Simulation summary

Compound & Symmetry & Functional & Remark & Alloy formation enthalpy from the Pnma parent compounds HfMoGe and HfTaGe [meV per atom] \\
\hline
Hf2TaMoGe2 & Pmc21 & LDA & doubtful: it includes the strain energy of another functional's geometry & -42.46 \\